Calculated properties

- MoSi2 thermal ALD using MoCl4 first, Si2Cl6 second and H2 third, on the Mo/Si-terminated tetragonal MoSi2(110) substrate, doses: 10 Pa for 2 s then 100 Pa for 10 s then 100 Pa for 10 s, with 5 s purges: a mean-field microkinetic model on rev-vdW-DF2 (worse than guessing on published processes) (remark: this model missed its lab check; some by-products' volatility is assumed; no growth of MoSi2; that may be false, as this functional puts deposition too far uphill) net growth per cycle (GPC) of Mo at 100 °C 0.0069 atoms/nm², net growth per cycle (GPC) of Si at 100 °C 0.014 atoms/nm²